Computed values

With r2SCAN+rVV10 shifted to the HSE06 gap, we obtain for rhombohedral RbSnSb in R3m, No. 160 an index of refraction at 589 nm for light polarized perpendicular to the c-axis of 4.43 and a refractive index along the c axis at 589 nm of 3.07.
Calculations on orthorhombic Cs₂Co₂PdSe₄ in Fmmm, No. 69 with r2SCAN+rVV10 shifted to the HSE06 gap yield a refractive index n_a at 589 nm of 3.49, a n_b(589 nm) of 4.35 and a refractive index along the c axis at 589 nm of 2.86.
Calculations on tetragonal Tl₂CdSnTe₄ in I4̄2m, No. 121 with r2SCAN+rVV10 shifted to the HSE06 gap yield an index of refraction at 589 nm for light polarized perpendicular to the c-axis of 3.96 and a refractive index along the c axis at 589 nm of 4.97.
Calculations on monoclinic Ba₂MnRuO₆ in C2/m, No. 12 with r2SCAN+U shifted to the HSE06 gap yield a n_b(589 nm) of 2.40, a refractive index n_a at 589 nm of 2.60 and a refractive index along c* at a wavelength of 589 nm of 3.05.